Computed values

Mo₄PtNi₃ (space group P4/mmm, #123); GGA-PBE; average volume per atom 13.8 Å3/atom
MgCdW₂O₆ (space group Pmn2₁, #31); PET-OMAD-S (machine-learned potential); average volume per atom 10.8 Å3/atom
V3As2Se3 (space group P-62m); PET-OMat-S (machine-learned potential) (remark: not the ground state); average volume per atom 17.8 Å3/atom
Ge₄SSe₃ (space group Pm, #6); LDA; average volume per atom 20.9 Å3/atom